First-principles data

Calculations on cyanogen (Pbca, orthorhombic) with rev-vdW-DF2 yield an atomic volume of 16.3 Å³ per atom.